Calculated properties

At the r2SCAN+D3(BJ) level, Zr3TiP2S4 (Pm) shows a lowest optical-branch frequency at the BZ center (negative for an imaginary mode) of 102.1 cm⁻¹.
According to DFT-LDA, the Ta-W-Mo compound Ta₂W₂Mo (I4mm) (+3% axial strain in the [100] direction) has an atomic volume of 16.2 Å³/atom.
At the evGW0@r2SCAN level, LiLa₂CuO₂S₂ (P4̄m2) ((100) in-plane biaxial strain of +1.6%) shows a calculated E_gap of 3.68 eV.
At the r2SCAN+rVV10 level, Fe₆ZnGe (iron zinc germanide) (P4/mmm) shows an atomic volume of 11.9 Å³/atom.